Calculated properties

C16H12N4O2S [P-1] was studied in HSE06 hybrid DFT, where its theoretical band gap equals 1.25 eV.